compound & symmetry & case & method & remark & result \\
\hline
ZrMn2B2 & I4/mmm & (100) surface, 11.8 Å film & DFT-LDA & - & density of states within about 0.2 eV of the Fermi energy 0.842 states/eV per atom; near-EF spin polarization 11.08 %; highest spin moment of any atom 3.232 Bohr magnetons \\
Sc2SiS & No. 63 & neutral scandium-site vacancy (VSc) (7-fold site), supercell size: 32 atoms & r2SCAN+rVV10 & - & density of states within about 0.4 eV of the Fermi energy 0.458 states/eV per atom \\
Ba3SiS2O3 & R3m & - & SevenNet-0+D3(BJ) (machine-learned potential) & doubtful: the cell and its end members may not have kept one structure & mixing enthalpy with respect to P-43m Ba3SiO5 and P-43m Ba3SiS5 -7.994 meV atom⁻¹ \\
NbIr & - & (101) film, about 9 Å thick, with Mn for the outermost Nb & DFT (PBEsol) & - & work function φ 4.65 eV \\
Cd4Hg2Se5Te & No. 8 & neutral mercury-site vacancy (VHg) (next to 3 Se and 1 Te), 36-atom host supercell, chemical potentials taken from the elemental phases & DFT (PBEsol) & doubtful & formation energy 1.95 eV \\
intermetallic ScTiIr(001) surface & No. 62 & 7.7-Å-thick slab & DFT (PBEsol) & - & work function φ 3.31 eV \\
osmium thallium oxide (OsTlO3) & No. 148 & (11-20) facet, 10.9-Å-thick slab & DFT (PBEsol) & - & ionisation energy 4.19 eV \\
ordered Ga0.6Al0.4P(100) surface & No. 5 & 12.9-Å-thick slab & hybrid DFT (HSE06) & - & average nearest-neighbor distance 2.353 angstrom; film thickness t from the outermost nuclear positions 12.50 angstrom; minimum nearest-neighbour distance 2.275 angstrom \\
Ag2Te2S & No. 12 & - & hybrid DFT (HSE06) & doubtful: it includes the strain energy of another functional's geometry & E_f 0.01 eV atom⁻¹ \\
HoMn2Si2 & I4/mmm & Ge substituting for Si, 25% Ge & PBEsol+SOC & - & density of states within about 0.4 eV of the Fermi energy 1.334 states/eV per atom; total spin magnetic moment of the cell 14.29 Bohr magnetons; highest spin moment of any atom 3.484 Bohr magnetons; maximum absolute local orbital moment 3.553 Bohr magnetons \\
W2MoGe2Si4 & No. 107 & - & rev-vdW-DF2 & - & density of states within about 0.2 eV of the Fermi energy 0.128 states/eV per atom \\
intermetallic SrPtAl2 & No. 166 & neutral strontium-site vacancy (VSr), 32-atom host supercell, chemical potentials taken from the elemental phases & r2SCAN+rVV10 & - & formation energy 2.15 eV \\